Calculated properties

IrPd3B2 (Pm) | r2SCAN | average volume per atom: 13 Å³/atom
Cu6AuGe2 (Immm) | r2SCAN | average volume per atom: 13 Å³/atom
monoclinic CrMn₂SSe₃ (Cm, No. 8) | r2SCAN | average volume per atom: 20 Å³/atom
FeSi-type SbZr | r2SCAN | average volume per atom: 23 Å³/atom
triclinic C₁₂H₁₂O₃S (P1̄, No. 2) | r2SCAN+rVV10 | average volume per atom: 10 Å³/atom
monoclinic Cu₂F₉PdTl₃ (C2, No. 5) | r2SCAN+U | average volume per atom: 15 Å³/atom
monoclinic As₄Ni₄Ti₂Zr (Pm, No. 6) | r2SCAN | average volume per atom: 15 Å³/atom
monoclinic CrCu₄Li₃O₈ (C2/m, No. 12) | r2SCAN+U | average volume per atom: 9 Å³/atom
monoclinic CsRbTe₅ (Cm, No. 8) | r2SCAN+rVV10 | average volume per atom: 40 Å³/atom
orthorhombic Fe₂Ga (Pnma, No. 62) | r2SCAN | average volume per atom: 12 Å³/atom
KMnPuSe3 (Cmcm) | r2SCAN+rVV10 | average volume per atom: 28 Å³/atom
hexagonal La₆PtSb₂ (P6̄2m, No. 189) | r2SCAN+rVV10 | average volume per atom: 31 Å³/atom
tetragonal Bi₂In₃Mg (I4₁/amd, No. 141) | r2SCAN+rVV10 | average volume per atom: 28 Å³/atom
tetragonal Fe₄Hf₅Ir (P4/mmm, No. 123) | r2SCAN | average volume per atom: 16 Å³/atom
Ni6CuAl3 (P21/m) | r2SCAN | average volume per atom: 11 Å³/atom
CsRbNaAs (P63mc) | r2SCAN+rVV10 | average volume per atom: 37 Å³/atom